| formula | space group | theory | volume [Å³ per atom] |
|---|---|---|---|
| Ca₂CdSnF₈ | P4mm | PBE+D3(BJ) | 15.0 |